Computed values

compound & symmetry & system & theory & remark & result \\
\hline
the reaction Ni(CH2CHCH2)2* → Ni(CH2CHCH2)(CH2CHCH)* + H* on Si-terminated NiSi2(111) precovered with 15.6 Ni per nm² & - & 1.15 nm² cell & harmonic transition-state theory on optB88-vdW//rev-vdW-DF2 & the same calculation in rev-vdW-DF2 missed its lab check on clean surfaces' barriers; the barrier may be too low, as DFT didn't follow the whole path; may be too fast, as any rise to the separated fragments isn't counted & log10 of the reaction probability per gas-surface collision at 300 °C 0.0 \\
clean Mo(110) surface & - & band of the antisymmetric C-H stretch of CH2 bonded to C and Zn (mixed with the antisymmetric C-H stretch of CH3 bonded to C; one mode per cell) at the reacting site after the step ZnEt2 → ZnEt* + Et*, 1.1 nm² cell & rev-vdW-DF2 & not checked against measurements; the product may have lower forms & IR intensity per cell with the field normal to the surface 5.2 km/mol \\
gas-phase ligand exchange between SiH$_2$(CH$_3$)$_2$ and BH$_3$ to form SiH$_3$CH$_3$ and BH$_2$CH$_3$ & - & - & ωB97X-D3(BJ) & - & entropy of the singlet transition state relative to the separated reactants at 298 K and 1 bar -147.5 J/(mol K); ZPVE term in the enthalpy barrier for the singlet channel with respect to infinitely separated reactants 17.0 kJ mol⁻¹ \\
cubic Y$_2$O$_3$ & - & N-vacancy pair (N$_\text{O}$–Va$_\text{O}$), charge -1, C1 symmetry, local vibrational mode: the only one & DFT-r2SCAN & may lie within the host's longitudinal optical band & mode kinetic energy fraction on the defect N 0.53; angle of the mode eigenvector to a ⟨111⟩ axis at the defect's nitrogen atom 20 deg \\
amorphous indium gallium zinc oxide with an atomic ratio of In:Ga:Zn = 3:2:1 & - & O atom (bonded to 3 In and 1 Ga; 3.57 Å from the defect) at interstitial H (charge +1; as a hydroxyl; nearest metals Zn at 2.3 Å, Ga at 2.4 Å, In at 2.6 Å, Ga at 3.0 Å and In at 3.0 Å) & LAK on r2SCAN geometries & such values missed their lab check; a learned potential made the glass & ¹⁷O C_Q 1.74 MHz \\
amorphous indium gallium zinc oxide with an atomic ratio of In:Ga:Zn = 1:4:1 & - & O atom (bonded to 3 Ga at 1.84 to 1.91 Å) (the 2nd highest in coupling of 3 such), defect-free, quenched sample 4 & HSE06 on r2SCAN geometries & such values missed their lab check; a learned potential made the glass & ¹⁷O C_Q 6.26 MHz \\
gaseous butanethiol (BuSH) & - & C atom (bonded to 2 H and 2 C; the higher in binding energy of 2 such), isolated molecule & all-electron r2SCAN ΔSCF on r2SCAN+rVV10 geometries & - & carbon 1s core-electron binding energy shift (ΔCEBE) from C bonded to 4 H in gaseous CH$_4$ -0.16 eV \\
α-cristobalite SiO2(101) with 4.9 single silanols per nm² & - & reaction La-O-H* + ZnEt2 → La-O-ZnEt* + C2H6 (next cycle's ligand exchange; following O-H* + LaCp3 → O-La(C5H5)2* + CpH and then O-La(C5H5)2* + H2O → O-La(C5H5)(OH)* + CpH and then O-La(C5H5)(OH)* + H2O → O-La(OH)2* + CpH; the grafted La is bonded to two O and two OH of the surface), 1.63 nm² cell & HSE06-D3(BJ)//r2SCAN+rVV10 & r2SCAN+rVV10 missed its lab check on barriers; a higher saddle may lie on the way; the starting surface has a lower form & energy of the transition state with respect to the infinitely separated reactants -0.61 eV; activation barrier for the reverse reaction, starting from the adsorbed products 1.94 eV \\
layered hexagonal (held flat) Al0.67Sc0.33N with Zn on 8.33% of the cation sites and O on 8.33% of the anion sites & - & stress-free, one quasi-random Al28Sc16Zn4N44O4 cell & r2SCAN+rVV10 & - & V per cation 22.07 Å3; axial ratio 1.266 \\
Si dangling bond (backed by one Ge, one O and one Si) with added O near the interface of HfO2/SiO2 on Si0.5Ge0.5(001) strained to Si & - & 0.6 Å into the Si0.5Ge0.5 from interface 1, the upper (001) face of Si0.5Ge0.5 against SiO2 & HISS & one site in one model; shallow levels aren't counted; a lower structure may be missing; the passivant also bonds to other atoms & stable charge state across the Si$_{0.5}$Ge$_{0.5}$ band gap -1 e \\
InP & F$\bar{4}$3m & Bi on P's site at the P core of the 90° Shockley partial, Burgers vector 1/6⟨112⟩, line along ⟨110⟩, glide plane (111), core structure: glide set, with the double-period reconstruction, one defect per 16.7 Å of line & HSE06 on r2SCAN geometries & the same calculation in r2SCAN missed its lab check in Si & defect–dislocation binding energy for q = 0, positive for attraction 0.53 eV \\
diamond cubic Si & Fd-3m & Zn on Si's site next to interstitial Ni, charge 0, spin 1, about C3v symmetry, nucleus: Si with 3 Si at 2.34 to 2.36 Å, 1 Ni at 2.49 Å and 1 Zn at 2.51 Å, 2.49 Å from the atom with the most spin, mean of 3 alike & PBEsol on HSE06 geometries & the ground state is unsure & atomic spin population (Voronoi partitioning) 0.143 electrons \\
monoclinic ZrO$_2$ & P2$_1$/c & Cl-Sr pair (Cl$_\text{O}$–Sr$_\text{Zr}$), charge -2, spin 1/2, on the O site with 3 Zr at a mean 2.09 Å, about C1 symmetry, nucleus: Zr with 7 O at 2.06 to 2.30 Å, 3.09 Å from the atom with the most spin & r2SCAN on HSE06 geometries & not checked against measurements & quadrupolar coupling constant of ⁹¹Zr 14.5 MHz \\
initially clean Al(111) with 14.5 Cl atoms added per nm² & - & recoil ejection of AlCl from the surface, kick along the outward normal to the group fragment of 1 Al and 1 Cl as a whole with ligands that it shared with its neighbours, which has 8 Al-Al and 1 Cl-Al bonds to the surface and whose Al lies 5.68 Å below the highest atom, 0.83 nm² cell at 0 K, one trajectory after a recoil of 11.31 eV, the departing fragment being the kicked atoms with any ligands that hung on them, less any that have broken away & r2SCAN molecular dynamics & - & force opposing the fragment's departure at 114.27 fs 1.34 eV/Å; force opposing the fragment's departure at 183.5 fs -0.46 eV/Å; force opposing the fragment's departure at 231.84 fs -0.52 eV/Å; force opposing the fragment's departure at 266.79 fs 0.33 eV/Å; force opposing the fragment's departure at 305.74 fs 0.82 eV/Å; force opposing the fragment's departure at 344.7 fs -1.19 eV/Å \\
non-crystalline Ga-Zn oxide of metal composition Ga:Zn = 5:1 & - & Ga atom (bonded to 4 O; 3.71 Å from the defect) at an O vacancy (charge 0; the missing O was bonded to 3 Ga and 1 Zn; nearest metals Ga at 1.6 Å, Ga at 1.8 Å, Ga at 2.1 Å, Zn at 2.7 Å and Ga at 3.5 Å) & DFT-r2SCAN & not checked against measurements; a learned potential made the glass; with the core hole its sign may differ & Ga 1s XPS binding energy shift (initial-state approximation) referenced to the mean of all Ga sites in the defect-free film -0.53 eV; defect-induced initial-state shift in the Ga 1s binding energy of the same atom -0.11 eV \\
Al$_7$BN$_8$ & Cm & Fe dopant on a B site, an ordered alloy & DFT-r2SCAN & this charge state isn't settled & Bader charge on Fe for defect charge state q = -2 0.72 e \\
gaseous CoCp(NMe3) & - & name: (cyclopentadienyl)(trimethylamine)cobalt & ωB97M-V without VV10//ωB97X-D3(BJ) & not checked against measurements & static electronic polarizability (α$_{xx}$ + α$_{yy}$ + α$_{zz}$)/3 18.9 Å3 \\
free-standing (001) slab of tetragonal (P42/nmc) HfO$_2$ with 6 cation layers & - & indexed on a 3.6 × 3.6 × 5.2 Å cell, bare & LDA on r2SCAN+rVV10 geometries & not checked against measurements; it may have no barrier to the lower form; only metastable & γ$_{surf}$ (mean of both faces) 1.75 J/m^2; total energy relative to the bulk m-phase (P21/c) 576.9 meV per cation; magnitude of the vacuum-level step across the film 0.00 eV \\
Ge_1 on clean AlN(10$\bar{1}$0) & - & - & transition-state theory on r2SCAN+rVV10 & this method missed its lab check on barriers; assumes that the spin changes freely along the path & hop frequency per pathway in the second easiest direction at 25 °C 2.5e-14 s⁻¹; hop frequency per pathway in the second easiest direction at 100 °C 5.6e-09 s⁻¹; hop frequency per pathway in the second easiest direction at 250 °C 0.0069 s⁻¹; hop frequency per pathway in the second easiest direction at 400 °C 16 s⁻¹ \\
the gas-phase protolysis Sn(CH3)4 + HCOOH → Sn(HCOO)(CH3)3 + CH4 & - & - & ωB97M-V//ωB97X-D3(BJ) & - & Eckart tunnelling factor κ at 100 °C for the highest TS 2.8; Eckart tunnelling factor κ at 200 °C for the highest TS 1.8; Eckart tunnelling factor κ at 300 °C for the highest TS 1.5; Eckart tunnelling factor κ at 400 °C for the highest TS 1.3 \\
4H-SiC & P6$_3$mc & Si-O pair (Si$_\text{C}$–O$_\text{i}$), on the hexagonal site of C, net spin 0 μB at charge +2 and 1 μB at charge +1, in a metastable form at charge +1 & DD-r2SCAN & one charge is never the lowest (negative U); such barriers missed their lab check, and real ones can be far lower & classical hole-capture energy barrier from the crossing of the configuration-coordinate curves, initial charge +1 0.15 eV; Marcus hole-capture barrier, q = +1 0.09 eV \\
Zn adatom on free-standing 1T-phase PtSe$_2$ monolayer with a single Pt monovacancy & - & - & r2SCAN+rVV10 & this method missed its lab check; may not be converged; the highest hop lies on one face, not in the crossing & E$_{TS}$ (through-sheet penetration, free atom = 0) -0.39 eV; transition-state energy for passing through the sheet, relative to bulk Zn 1.30 eV; relative energy of the pass-through transition state (zero: adatom on pristine sheet) -0.11 eV \\
fourth transition state in the aqueous cleavage of the Si-N bond of SiF$_3$-NHSiF$_3$ (a cluster model of silicon nitride) by HF$_2$⁻ & - & 3 further explicit waters, etchant at 1 mol/L, associative path; at this point: 2 H transfers & ωB97M-V/SMD//B3LYP-D4 & - & Wiberg bond index of the Si–N bond to the leaving group 0.47; IAO-derived charge of the silicon center 1.97 e; IAO atomic charge on the departing N atom -1.13 e \\
hydrogenated amorphous silicon, with 10% H (modelled as H12Si108) & - & reaction Si-H + HBr → Si-Br + H2 of one molecule with one Si-H bond, mean over 3 typical bonds & PBE0-D3(BJ) on r2SCAN+rVV10 geometries & the same calculation in r2SCAN+rVV10 missed its lab check on reaction energies; a learned potential made the glass; some cells of the glass have a lower form & energy change on reaction (starting from the free gas and the empty glass, by-product lost to the gas phase, negative if energetically favoured) -0.38 eV \\
reaction Ru(cymene)(tmm)* → Ru(cyclo[C(C(CH3)2)CHCHC(CH3)CHCH])(tmm)* + H* on Ru(0001) precovered with 10.1 H per nm² & - & 1.59 nm² cell, cymene: p-cymene, tmm: trimethylenemethane & RPBE//rev-vdW-DF2 & the search may have missed a lower arrangement of the layer; any barrier to entering the layer is left out & transition-state energy referenced to the vapor-phase reactant 1.91 eV \\
SiH3SiH2SiH2 adsorbed on Si-terminated TaSi2(10-12) precovered with 6.5 I per nm² & - & 1.53 nm² cell & RPBE//rev-vdW-DF2 & the same calculation in rev-vdW-DF2 missed its lab check on clean surfaces; an adsorbed state may be short-lived; the search may have missed a lower arrangement of the layer & formation energy referenced to gas-phase SiH$_4$ and H$_2$ 2.22 eV; ΔΔE_ads vs. clean surface (positive = weaker binding) 2.59 eV \\
bare (0001) surface of hexagonal La$_2$O$_3$ & - & etch step *OH + *OH → *O + H2O(g) (H2O forming from OH and a neighbouring OH; once the site has reacted with 2 HBr), 1.20 nm² cell & HSE06-D3(BJ)//r2SCAN+rVV10 & not checked against measurements; the initial surface may have a lower form & reaction energy ΔE with the products at infinite separation 1.58 eV \\
CdMg$_3$Te$_4$ & P$\bar{4}$3m & In dopant on a Cd site, an ordered alloy & DFT-HSE06 & a charge may not be stable; this method missed its lab check on levels & free-to-bound emission linewidth at 300 K (hole capture in charge state 0) 0.38 eV \\
amorphous In-Zn oxide (In:Zn = 5:1) & - & O atom (neighbours In at 2.06 Å (which has 5 O), In at 2.16 Å (5 O), In at 2.32 Å (6 O); 2.36 Å from the defect) at an O vacancy (charge +2; the missing O was bonded to 4 In; nearest metals In at 2.1 Å, In at 2.2 Å, In at 2.4 Å, In at 2.8 Å and In at 3.6 Å), 1 eV broadening, energy scale calibrated to ZnO's measured peak & r2SCAN with half a core hole & such values missed their lab check; a learned potential made the glass & onset energy of the oxygen K-edge NEXAFS spectrum at the 0.25 Mb level 529.89 eV; centroid energy of the O K-edge absorption spectrum between 528 and 548 eV 537.99 eV; O K-edge XAS peak position (1st of 4 peaks) 533.4 eV; hν at the 2nd of 4 O K-edge absorption maxima 536.3 eV; energy position of peak 3 of 4 in the O K-edge absorption spectrum 541.5 eV; energy of the 4th of 4 peaks in the oxygen K-edge X-ray absorption spectrum 546.7 eV \\
wurtzite GaN(0001) capacitor with short-circuited Rh(111) electrodes & - & 8 cation planes thick, fcc Rh strained to fit the film, abrupt single-domain model & PBEsol in Quantum ESPRESSO on r2SCAN+rVV10 geometries & the same calculation in HSE06 missed its lab check; in GaN, electron barriers came out too high and hole barriers too low & electron injection barrier at the electrode from which the polarization points away 0.98 eV; conduction-band offset from the electrode Fermi level (P toward the interface) 1.15 eV; E$_F$ − E$_V$ at the interface that the polarisation points away from 0.94 eV; Φ$_p$ (P pointing toward the interface) 0.77 eV \\
the aqueous conversion of [Ru(C2H3O2)(OH)3(H2O)2] (octahedral, triplet, ligand bound by 1 carboxyl O) to [Ru(C2H3O2)(OH)3(H2O)2] (octahedral, singlet, ligand bound by 1 carboxyl O) & - & ligand, in any protonation state: acetate & PBE0-D3(BJ)/SMD//B3LYP-D4 with no outer waters & not checked against measurements & change in standard Gibbs free energy at 25 °C 21.8 kJ mol⁻¹ \\
clean In$_2$O$_3$(111) (bixbyite, space group Ia-3) & - & Mo atom (bonded to 2 O and 2 Cl, and to O of the surface) of intact adsorbed MoO2Cl2, coverage 0.56 per nm² & PBEsol ΔSCF on r2SCAN+rVV10 geometries & its lab check passed, but had no case like this; its calibration, in a metal, may not carry over; at best metastable, as a reacted form is lower; less sure, as electrons probably drifted into a level that the hole pulls down; functionals disagree widely; less sure for a transition metal in a compound & binding energy E$_b$ of the molybdenum 3d5/2 level with respect to the vacuum level of the surface without adsorbates (calibrated to one measured line) 237.12 eV \\